Computed values

* VPb2YO6 (Amm2), (0 1 0)-oriented surface, 6.2 Å thick: PBEsol conduction band minimum below the vacuum level 2.8 eV
* R8 germanium (R-3), (10-10)-oriented surface, 6.5 Å layer with hydrogen surface passivation: r²SCAN conduction band minimum below the vacuum level 3.9 eV
* LaLuO3 (lanthanum lutetium oxide) (P3m1), (11-20)-oriented surface, 3.8 Å thick: PBE+D3 conduction band minimum below the vacuum level 1.5 eV
* Ga2SeS, sheet: PBE (remark: doubtful) conduction band minimum below the vacuum level 4.1 eV
* CuLiCl2 (P3m1), (11-20)-oriented surface, 5.8 Å thick: PBE conduction band minimum below the vacuum level 2.9 eV
* GaAs (gallium arsenide), (1 1 0)-oriented surface, 10.1 Å thick: LAK conduction band minimum below the vacuum level 4.0 eV; vs observed: electron affinity 4.07 eV (single crystal, (110) face, photoelectric threshold minus gap)
* Ga5AsSb4 (Imm2), (1 0 0)-oriented surface, 8.7 Å thick: PBE conduction band minimum below the vacuum level 4.0 eV
* AlN (aluminum nitride) (F-43m), (1 1 0)-oriented surface, 9.3 Å thick: HSE06@PBE conduction band minimum below the vacuum level 2.7 eV; vs observed: AlN (phase not stated): electron affinity 1.9 eV (clean surface, approximate)